Computed values

## PtPd2Al (I4/mcm), (101) surface, 8.9 Å film
r2SCAN+SOC results
remark: doubtful: it includes the strain energy of another functional's geometry
surface energy: 1.64 J/m2

## orthorhombic ordered BaSn0.5Ge0.5(010) (Amm2), 10.3 Å thick
r²SCAN results
surface energy: 0.77 J/m2

## orthorhombic LaYPt2(010) (Amm2), 3.8 Å thick
GGA-PBEsol results
surface energy: 1.16 J/m2

## orthorhombic ordered AgTe0.5S0.5(100) (Cmc21), 8.9 Å thick
r²SCAN results
surface energy: 0.25 J/m2

## orthorhombic Pd8InSn2(001) (Immm), 18.2 Å thick
GGA-PBEsol results
surface energy: 1.56 J/m2

## orthorhombic SrO2(100) (Immm), 14.7 Å thick
SevenNet-0 (machine-learned potential) results
surface energy: 0.71 J/m2

## monoclinic SrTiO3(010) (P21/m), 3.8 Å thick
r²SCAN results
surface energy: 0.77 J/m2

## tetragonal Sr2Ca(110) (I4/mmm), 11.6 Å thick
PET-MAD-S 1.6 (machine-learned potential) results
surface energy: 0.42 J/m2

## orthorhombic DyNiSi2(001) (Cmcm), 3.9 Å thick
GGA-PBEsol results
remark: not the ground state
surface energy: 1.71 J/m2

## orthorhombic Ag2CuZn3(010) (Cmmm), 19.0 Å thick
HSE results
remark: doubtful: it includes the strain energy of another functional's geometry
surface energy: 1.06 J/m2

## Mg2Cd2S3Se (Cm), (010) surface, 6.2 Å film
LDA results
remark: doubtful: it includes the strain energy of another functional's geometry
surface energy: 0.58 J/m2

## cubic YAuCuIn(110) (F-43m), 9.5 Å thick
PET-MAD-S 1.6 (machine-learned potential) results
surface energy: 1.12 J/m2

## orthorhombic Cr5Al(100) (Cmmm), 8.2 Å thick
BLYP results
remark: doubtful: it includes the strain energy of another functional's geometry
surface energy: 2.06 J/m2

## MnRh5In4 (P4/mmm), (101) surface, 12.4 Å film
MACE-MPA-0 (machine-learned potential) results
surface energy: 1.77 J/m2

## rhombohedral V3Mo3Si2(10-10) (R32), 3.9 Å thick
HSE results
remark: doubtful: it includes the strain energy of another functional's geometry
surface energy: 2.88 J/m2

## Hf2Pt3Pd (P4mm), (110) surface, 4.8 Å film
PET-MAD-S 1.6 (machine-learned potential) results
surface energy: 1.58 J/m2

## VAlO3 (P21/m), (100) surface, 4.9 Å film
GGA-PBEsol results
remark: not the ground state
surface energy: 1.39 J/m2

## orthorhombic SrLa5Ag6(100) (Cmmm), 8.0 Å thick
r2SCAN+SOC results
remark: doubtful: it includes the strain energy of another functional's geometry
surface energy: 0.79 J/m2

## monoclinic Cu2CdGeSSe3(010) (Cm), 12.0 Å thick
PET-OMat-S (machine-learned potential) results
surface energy: 0.43 J/m2

## Hf4TiN5 (I4/m), (110) surface, 5.0 Å film
r2SCAN+D3(BJ) results
surface energy: 2.70 J/m2

## rhombohedral LiCrSe2(11-20) (R-3m), 7.3 Å thick
GGA-PBEsol results
surface energy: 0.84 J/m2

## Pt5Cu (C2/m), (110) surface, 10.7 Å film
r²SCAN results
surface energy: 1.94 J/m2

## CsNaHgF6 (P312), (11-20) surface, 5.9 Å film
vdW-DF3-opt2 results
remark: doubtful: it includes the strain energy of another functional's geometry
surface energy: 0.34 J/m2

## Zr5NO2 (C2/c), (110) surface, 9.8 Å film
r2SCAN+rVV10 results
surface energy: 2.03 J/m2

## cubic TiNb(110) (Pm-3m), 18.2 Å thick
LDA results
remark: doubtful: it includes the strain energy of another functional's geometry
surface energy: 2.13 J/m2

## Tl4InBr5 (I4/m), (110) surface, 7.3 Å film
vdW-DF2 results
remark: doubtful: it includes the strain energy of another functional's geometry
surface energy: 0.23 J/m2

## orthorhombic RuNiCu(010) (Imm2), 3.6 Å thick
GGA-PBEsol results
surface energy: 2.41 J/m2

## tetragonal GaAl2AsSb2(100) (I-4m2), 6.4 Å thick
PET-OMAD-S+D3(BJ) (machine-learned potential) results
surface energy: 0.88 J/m2

## orthorhombic Sc4HfN5(010) (Immm), 4.5 Å thick
GGA-PBEsol results
surface energy: 1.52 J/m2

## rhombohedral CaLaPTe(11-20) (R3m), 6.5 Å thick
r2SCAN+SOC results
remark: doubtful: it includes the strain energy of another functional's geometry
surface energy: 1.00 J/m2

## rhombohedral CsBr3(11-20) (R-3m), 9.6 Å thick
r2SCAN+D3(BJ)-ATM+SOC results
remark: doubtful: it includes the strain energy of another functional's geometry
surface energy: 0.14 J/m2

## tetragonal Sr2Ag2In(101) (P4/mbm), 9.4 Å thick
PET-MAD-S 1.6 (machine-learned potential) results
surface energy: 0.67 J/m2